## Cu4Si2Y [Cmmm, #65]
r2SCAN results
volume per atom: 14.4 Å3/atom

## Fe4GaMn(0001) surface [P3m1, #156], slab: large
r2SCAN results
E_ads(C) from r2SCAN: 1.64 eV
E_ads(O) from r2SCAN: -0.97 eV
carbon adsorption energy minus oxygen adsorption energy with the r2SCAN meta-GGA functional: 2.608 eV

## cubic double perovskite CrO6Sr2Ta
r2SCAN results
volume per atom: 12.3 Å3/atom

## PrBi7Ti6O24 [P1]
r2SCAN results
density: 7.71 g/cm^3
decomposition energy (negative if stable): -6 meV atom⁻¹

## Li2N2Th [P-3m1, #164]
HSE06 results
calculated direct band gap: 3.46 eV
calculated SOC-corrected band gap: 3.19 eV

## Be2GeN4Si [Pmn21, #31]
HSE06 results
smallest vertical energy difference, up to 5 eV, between the electron band and the next band near the conduction band edge in HSE06: 0.63 eV

## CdHg2S2Se(110) surface [Cmc21, #36]
r2SCAN results
γ_surf: 0.22 J/m²

## Cu21Ag19 [P1], (001) surface
the study of adsorption in HSE06 (starting from r²SCAN's structures) results
remark: on one of two sides that nearly tie
S adsorption energy (HSE06): -0.965 eV

## Hg2SnSiAs4 [I-4]
r²SCAN+rVV10 results
area fraction of {001} facets in the Wulff shape: 0.2 %

## In2NSc4 [I4/mmm, #139]
r²SCAN+rVV10 results
bulk modulus B_0: 84 GPa

## ReSi (rhenium monosilicide) [P4/nmm, #129]
RPA on RPBE's orbitals, for r²SCAN's lowest face results
surface energy in the random phase approximation: 2.40 J/m²

## Ca2Fe2O7 [Fd-3m, #227]
r²SCAN+U results
density: 4.13 g/cm^3
decomposition energy (negative if stable): 145 meV atom⁻¹
electronic DOS g(E_F): 0.13 per eV per atom

## AlHf3N [Cmcm, #63], face: (0 1 0)
r2SCAN results
minimum surface energy among terminations of the (010) plane: 2.23 J/m²

## Bi2LaLi3 [P-3m1, #164]
r2SCAN results
modulus of rigidity: 29 GPa
modulus of elasticity in tension: 69 GPa

## O28OsSi7Y8 [Cm, #8]
revTPSS results
formation energy: -3.07 eV per atom

## dolomite-type barium titanium borate [R-3, #148]
r2SCAN results
calculated bandgap energy: 2.90 eV